LiPb3 (I4/mmm), (001) surface; r2SCAN; surface energy: 0.34 J/m2
hexagonal BO3SbSr3 (P63/mmc, #194), (11-28) surface plane; r²SCAN+rVV10 (remark: about 1.3 eV less on a face of like energy); electron affinity E_ea calculated with a semilocal XC functional: 1.42 eV; ionization potential (semilocal DFT): 3.98 eV
NdTa3O9 (P21/m); r2SCAN (remark: 4f levels left out); theoretical VBM–CBM gap: 3.76 eV
monoclinic O5SrTi2 (C2, #5); DD-r²SCANH with spin-orbit coupling; difference between the lowest direct and fundamental band gaps (E_dir − E_g) in DD-r2SCANH: 0.63 eV
orthorhombic BeN2Zr4 (Cmcm, #63); r2SCAN; ρ: 6.37 g/cm³; energy relative to the most stable decomposition products: -14 meV per atom; cohesive energy: 6.40 eV atom⁻¹; total DOS at the Fermi energy: 0.34 per eV per atom
Sc5Zr4N10 (C2/m), compare: mixture; BEEF-vdW against the same mixture relaxed again; E(compound) − E(competing-phase mixture) in BEEF-vdW: 38 meV per atom
triclinic Ca4N4Os (P-1, #2); r2SCAN; modulus of rigidity (G): 52 GPa; Young's modulus E: 132 GPa
PtGe64 (R-3m), (01-12) surface; r2SCAN; surface energy: 1.05 J/m2